{"formula": "bare Cu(111)", "case": "reaction [C6H6N]* + HfCpCl3 → Cl* + [C6H6N]Hf(C5H5)Cl2 (HfCpCl3 = trichloro(cyclopentadienyl)hafnium) at a full inhibitor layer of aniline (bound by aniline → C6H6N* + ½ H2; 5.4 per nm²), less one molecule per cell,, 1.48 nm² cell", "xc": "rev-vdW-DF2//r2SCAN+rVV10", "remark": "not checked against measurements", "ΔE, separated reactants → separated products [eV]": -0.04}
{"formula": "the reaction cyclo[CCHCHCHCHCHCHCH]* → CHCHCHCHCCHCHCH* on Al-terminated θ-CuAl2(001)", "xc": "rev-vdW-DF2", "remark": "not checked against measurements", "surface reaction energy ΔE, each adsorbate in its own cell [eV]": -0.20}
{"formula": "heavily doped Ge (Fd-3m) with As substituting for 1.85% of the host atoms (8.1×10²⁰ cm⁻³)", "case": "neutral dopants on a regular lattice, r2SCAN cell of the dopant-free crystal, SOC off, L valley used for the CBM", "xc": "DFT-r2SCAN", "remark": "the same calculation in HSE06 missed its lab check", "absorption-edge blueshift of the pristine host in the rigid-band approximation (RBA) at equivalent electron doping [eV]": 0.525, "electron effective mass from the plasma frequency (undoped host, rigid bands, same n) [mₑ]": 0.176, "unscreened intraband plasma energy ħω_p of the dopant-free host with the Fermi level rigidly shifted to the same electron density [eV]": 2.52}
{"formula": "Co(CH3CH(CH3)NC(CH3)NC(CH3)CH3)(iPr-amd) adsorbed on Co/Si-terminated CoSi(100)", "case": "iPr-amd: N,N'-diisopropylacetamidinate", "xc": "optB88-vdW//rev-vdW-DF2", "remark": "the same calculation in rev-vdW-DF2 missed its lab check; some starts fell apart, so it may be short-lived", "formation energy referenced to solid Co and gas-phase CH4, NH3 and H2 [eV]": 11.12}
{"formula": "GaAl7N8", "sg": "Cm", "case": "interstitial W, an ordered alloy, with the pure elements as reservoirs", "xc": "DFT-HSE06", "remark": "a lower state may be missing; an unsure finite-size correction; a hybrid suits this metal reservoir poorly; not checked against measurements", "formation energy E_f of the defect with charge +5 for a Fermi level at the top of the valence band [eV]": 1.24}
{"formula": "a-In–Ga–Zn–O with cation ratio In:Ga:Zn = 3:1:1", "case": "In atom (bonded to 6 O; 3.89 Å from the defect) at an O vacancy holding one H (charge -1; as H on metal; the missing O was bonded to 3 In and 1 Ga; nearest metals Ga at 1.4 Å, In at 2.0 Å, In at 2.5 Å, In at 3.6 Å and Ga at 3.9 Å)", "xc": "LAK on r2SCAN geometries", "remark": "such values missed their lab check, which had only other elements; a learned potential made the glass; metals trap two of the electrons, and in HSE06 such forms are almost never as stable as charge +1", "nuclear quadrupole interaction constant C_Q(¹¹⁵In) [MHz]": 161}
{"formula": "β-Si3N4(0001) with 6.0 OH and 6.0 NH per nm², after replacing 2.0 OH per nm² by F", "case": "1.50 nm² supercell", "xc": "r2SCAN+rVV10", "remark": "from a provisional projection; the starting surface has a lower form", "back-bond strength as mean ICOHP before modification, Si–N bonds that stay intact at surface Si bonding to 1 added F [eV]": -8.18, "mean ICOHP of remaining silicon–nitrogen back bonds after the modification at surface Si attached to 1 added F [eV]": -8.36}
{"formula": "CoSi2 (cobalt silicide)", "case": "B step edge (close-packed, triangular microfacet) on the (111) face, fluorite structure, unreconstructed, terrace ending in a whole Si-Co-Si layer, one layer high, from the vicinal (553) surface with terraces 14.1 Å wide, third lowest-energy edge termination in PBEsol at midway chemical potentials, whose least coordinated atom is Co with 4 neighbours, with 1 fewer Si atom per period than the crystal and its terraces would have, mean over the Si atoms with 6 neighbours within 2.76 Å", "xc": "DFT-PBEsol", "displacement u⊥ from the bulk lattice site (normal to the vicinal plane, positive outwards) [Å]": -0.08, "mean bond-length relaxation (d − d_bulk)/d_bulk [%]": -1.3}
{"formula": "the reaction SiHCl2* → SiHCl* + Cl* on Ni(111)", "xc": "optB88-vdW//rev-vdW-DF2", "remark": "the same calculation in rev-vdW-DF2 missed its lab check", "activation barrier relative to the adsorbed reactant [eV]": 0.04}
{"formula": "one Sn atom on free-standing pristine monolayer 1H-MoSe2", "xc": "RPBE on r2SCAN+rVV10 geometries", "remark": "not checked against measurements; assumes that the spin changes freely", "barrier to cross the sheet from its landing position [eV]": 4.61}
{"formula": "diamond cubic Si", "sg": "Fd-3m", "case": "interstitial vanadium (V, which isn't a vacancy), charge +1, spin 2, about D2d symmetry, nucleus: Si with 4 Si at 2.35 to 2.36 Å, 4.52 Å from the atom with the most spin, mean of 8 alike", "xc": "DFT-HSE06", "remark": "the ground state is unsure; the isotropic part lacks core polarization", "eigenvalue of A(²⁹Si) closest to zero [MHz]": -3.23, "²⁹Si hyperfine parameter A2 (principal values ordered by magnitude) [MHz]": -3.38, "silicon-29 hyperfine interaction along the principal axis of strongest coupling [MHz]": -3.71}
{"formula": "HfO2 in the antipolar orthorhombic phase, space group Pbca (No. 61)", "case": "in-plane lattice fixed to the polar phase's (011) plane at +3% biaxial strain, most stable orientation of this phase", "xc": "DFT-r2SCAN", "remark": "not checked against measurements", "film energy relative to the polar orthorhombic phase (Pca2_1) film [meV per formula unit]": 12.9}
{"formula": "a-InGaZnO4 at a low density of 5.53 g/cm³", "case": "O atom (bonded to 1 In, 1 Ga and 1 Zn; 3.84 Å from the defect) at interstitial H (charge -1; as H on metal; nearest metals Zn at 1.7 Å, In at 1.9 Å, Zn at 3.0 Å, Ga at 3.3 Å and Ga at 3.5 Å)", "xc": "DFT-r2SCAN", "remark": "such values missed their lab check; a learned potential made the glass; usually not the lowest form at this charge", "¹⁷O quadrupolar coupling constant C_Q [MHz]": 4.78, "ηQ": 0.74}
{"formula": "the reaction CCCC* → 2 C2* on Rh(111)", "xc": "r2SCAN+rVV10//rev-vdW-DF2", "remark": "the same calculation in rev-vdW-DF2 missed its lab check; the slab's lower magnetic state isn't used", "activation barrier relative to the adsorbed reactant [eV]": 1.56}
{"formula": "silanol-terminated SiO2 (α-cristobalite, (101) face) with 4.9 single ≡Si–OH sites per nm²", "case": "N atom (in C8H22HfN3; bonded to 2 H and Hf; accepting an H bond from O) of the adsorbed product of the step O-Hf(NEt2)3* + NH3 → O-Hf(NH2)(NEt2)2* + HNEt2 (earlier: Hf(NEt2)4 binds at O-H and loses NEt2 as HNEt2), 0.61 nm⁻² coverage", "xc": "r2SCAN+rVV10", "remark": "the product may have lower forms", "nitrogen–hydrogen bond length [Å]": 1.01, "nitrogen–hafnium bond length [Å]": 2.10, "r(H···A) as hydrogen-bond acceptor from O–H [Å]": 1.68, "height above the topmost non-hydrogen atom of the adsorbate-free surface [Å]": 1.5}
{"formula": "Al3Sc intermetallic", "sg": "Pm-3m", "case": "randomly distributed H interstitials, 12.0 per 100 host sites, initial site from a DFT search", "xc": "r2SCAN on PBEsol geometries", "remark": "the interstitials may not be on their most stable site", "approx. Sc share of PDOS(EF) [%]": 64, "approx. Al share of PDOS(EF) [%]": 35, "approx. H share of PDOS(EF) [%]": 1}
{"formula": "substitutional F at the Co site 2.1 Å below the Al/Co-terminated CoAl(110) surface", "case": "fluorine relaxes away from the ideal site", "xc": "rev-vdW-DF2", "remark": "metastable, as the impurity lies over 1 eV lower away from the site", "vertical position of F above the clean surface's outermost atoms [Å]": -1.91, "F displacement from the ideal lattice site [Å]": 0.88, "shortest d(F–Al) [Å]": 2.09, "shortest d(F–Co) [Å]": 2.12, "q_Bader(F) [e]": -1.00, "maximum host-atom displacement Δr_max [Å]": 0.21}
{"formula": "amorphous Al2O3 with 7.2 OH/nm²", "case": "HfI4 adsorbed, surface cell area 1.11 nm²", "xc": "ωB97M-V//r2SCAN+rVV10", "remark": "not checked against measurements; includes a surface proton's move; one patch of a glass that a learned potential made; the slab has a lower form", "energy of molecular adsorption, with negative values meaning bound [eV]": -2.78}
{"formula": "amorphous In-Ga oxide (In:Ga = 1:2)", "case": "O atom (bonded to 2 In and 2 Ga; to 2 In and 1 Ga without the defect; 3.79 Å from the defect) at interstitial H (charge -1; as a hydroxyl; nearest metals Ga at 2.3 Å, Ga at 2.5 Å, In at 2.7 Å, Ga at 2.9 Å and In at 3.1 Å)", "xc": "DFT-r2SCAN", "remark": "not checked against measurements; a learned potential made the glass; metals trap two of the electrons, and in HSE06 such forms are almost never as stable as charge +1; without the cell's charged background, about 0.2 eV higher per unit of positive charge; with the core hole its sign may differ", "initial-state O 1s core-level binding energy shift relative to the O average in the defect-free film [eV]": 0.57, "initial-state contribution to the O 1s binding energy shift, referenced to the same atom with no defect present [eV]": 0.56}
{"formula": "first intermediate in the aqueous cleavage of the Si-O bond of Si(NH2)3-OSiH3 (a cluster model of silicon oxynitride) by acid hydrolysis with H3O⁺", "case": "3 further explicit waters, etchant at 1 mol/L, associative path; at this point: adduct", "xc": "B3LYP-D4/C-PCM", "Si-O bond distance (bond to the leaving group) [Å]": 1.660}
{"formula": "gas-phase reaction Al(CH3)3 + SiH(OSiH3)3 → Al(Si(OSiH3)3)(CH3)2 + CH4", "case": "second reactant: a molecular model of a hydride; surface modeled: silica", "xc": "PW6B95-D3(BJ)//ωB97X-D3(BJ)", "remark": "not checked against measurements; the new group bends back onto the metal, which a surface may not allow", "heat of reaction ΔH at 298 K [kJ mol⁻¹]": 0.9}
{"formula": "bare (110) face of molybdenum", "case": "reaction HfCl4 → HfCl3* + Cl* at a full inhibitor layer of aniline (bound by aniline → C6H6N* + ½ H2; 2.6 per nm²), 10 Pa gas pressure, 1.54 nm² cell", "xc": "transition-state theory on r2SCAN+rVV10", "remark": "not checked against measurements; an unconfirmed saddle; the inhibitors move aside, over an unknown barrier; the product can fall back, so it assumes a further step that takes 1 s; with estimated vibrations", "common logarithm of the net per-site reaction rate in s⁻¹ at 150 °C, competition from other reactions ignored": -8.4, "common logarithm of the net per-site reaction rate in s⁻¹ at 250 °C, competition from other reactions ignored": -9.3, "common logarithm of the net per-site reaction rate in s⁻¹ at 350 °C, competition from other reactions ignored": -10.0}
{"formula": "Si substituting for Al at the coincidence interface of Al-terminated θ-CuAl2(001) with TiN(001)", "case": "1 solute per 0.72 nm², 1:4 surface unit cell match, twist angle 0°, TiN strain 0.3% and 0.3%", "xc": "DFT-r2SCAN", "remark": "this method missed its lab check; an idealized interface, with no sites tried inside the TiN", "free-surface minus interface segregation energy per solute atom (Rice-Wang, negative = embrittling), with the solute on the CuAl2 fracture surface [eV]": -0.20, "areal change in work of separation caused by the solute (negative if embrittling), solute on the CuAl2 fracture surface [J m-2]": -0.04}
{"formula": "gaseous CF2ClI", "case": "name: chlorodifluoroiodomethane", "xc": "B2GP-PLYP-D3(BJ)//ωB97X-D3(BJ)", "IE_v [eV]": 10.18, "adiabatic IE [eV]": 10.03}